crystal	space group	method	cell volume per atom [Å^3/atom]
LiLuSiSe4	Pmn2_1, no. 31	r2SCAN+rVV10	24.5